With r2SCAN + transition-state theory with a kT/h prefactor, we obtain for an N(Si)2 dangling-bond defect near the interfaces of Si3N4 with the polar faces of GaN (5.5 Å into the amorphous Si3N4 from interface 1, the Ga face, (0001), of GaN against Si3N4, total charge 0, reaction: N• + H2 → N-H + H) (remark: one path at one site in one model; the released atom ends up bonded, not free; not checked against measurements) a log10 of the backward rate constant in s⁻¹, including ZPE correction, at 125 °C of 0.2 and a log10 of the backward rate constant in s⁻¹, including ZPE correction, at 400 °C of 5.6.

Calculations on a Ga dangling bond (backed by two As and one O) near the interface of Al2O3 on cation-terminated In0.5Ga0.5As(001) (0.5 Å into the In0.5Ga0.5As from interface 2, the lower cation-terminated (001) face of In0.5Ga0.5As against Al2O3, total charge 0, reaction: among the atoms of Ga• + HF, a step that breaks In-As, In-F, Al-O and O-H and forms Ga-F, In-H and Al-F) with RPBE + transition-state theory with a kT/h prefactor (remark: one path at one site in one model; a more direct path may be much lower; the products have a lower arrangement; not checked against measurements) yield a log10 of the backward rate constant in s⁻¹, including ZPE correction, at 125 °C of 10.7 and a log10 of the backward rate constant in s⁻¹, including ZPE correction, at 400 °C of 11.9.